DFT results

Task: estimate the HSEsol result for NbGa (space group Cmcm).
Answer: volume per atom 16.0 Å^3/atom